Formula & Case & Functional & Remark & ⁷¹Ga quadrupole coupling C_Q (eQV_zz/h) [MHz] & Quadrupolar asymmetry \\
\hline
gallium zinc oxide (amorphous, 5 Ga per 1 Zn) & Ga atom (bonded to 4 O; 3.53 Å from the defect) at an O vacancy (charge +2; the missing O was bonded to 2 Ga and 1 Zn; nearest metals Ga at 1.8 Å, Zn at 2.4 Å, Ga at 2.5 Å, Ga at 3.2 Å and Ga at 3.5 Å) & r²SCAN & such values missed their lab check; a learned potential made the glass & 11.3 & 0.89 \\